zinc-blende ZnS, Fe_i center
functional: DFT-r2SCAN
remark: a lower state may be missing
local moment on the Fe atom (charge +1, in its PAW sphere): 2.70 μB
local moment on the Fe atom (charge 0, in its PAW sphere): 2.10 μB

bromellite (beryllia), Fe_Be center
functional: DFT-r2SCAN
local moment on the Fe atom (charge +2, in its PAW sphere): 3.33 μB
local moment on the Fe atom (charge +1, in its PAW sphere): 4.02 μB
local moment on the Fe atom (charge 0, in its PAW sphere): 3.50 μB
local moment on the Fe atom (charge -1, in its PAW sphere): 2.67 μB
local moment on the Fe atom (charge -2, in its PAW sphere): 2.17 μB
local moment on the Fe atom (charge -3, in its PAW sphere): 1.34 μB

cubic dysprosium(III) oxide, Fe_i center
functional: DFT-r2SCAN
remark: a lower state may be missing; 4f moments left out
local moment on the Fe atom (charge +5, in its PAW sphere): 2.54 μB
local moment on the Fe atom (charge +3, in its PAW sphere): 3.85 μB
local moment on the Fe atom (charge +2, in its PAW sphere): 3.50 μB
local moment on the Fe atom (charge +1, in its PAW sphere): 2.83 μB
local moment on the Fe atom (charge 0, in its PAW sphere): 2.24 μB
local moment on the Fe atom (charge -1, in its PAW sphere): 1.62 μB